## dissociation of adsorbed MoOCl4 into adsorbed MoCl4 and O on H-precovered Mo(110) (10.7 H atoms per nm²), in-plane cell area 1.12 nm²
RPBE//rev-vdW-DF2 results
remark: the layer rearranges into a higher form than its reference, and a lower one may exist; no saddle, as the path falls straight to the products
barrier along the proposed path, relative to the gas-phase reactant: -1.95 eV

## dissociation of adsorbed RuO4 into adsorbed RuO3 and O on H-precovered Ru(0001) (7.9 H atoms per nm²), in-plane cell area 1.02 nm²
optB88-vdW//rev-vdW-DF2 results
remark: the same calculation in rev-vdW-DF2 missed its lab check on clean surfaces' barriers; no saddle, as the path falls straight to the products; the top lies below the separated reactants or products
barrier along the proposed path, relative to the gas-phase reactant: -4.41 eV